(103)[010] symmetric tilt grain boundary in C11b MoSi2, strained perpendicular to the boundary plane at 0 K, in-plane lattice constants frozen, 36-site cell, smallest lateral dimension 3.2 Å, interboundary distance 12 Å by RPBE (remark: not checked against measurements) => ideal tensile strength change with respect to the single crystal strained the same way in a minimal cell -16.5 %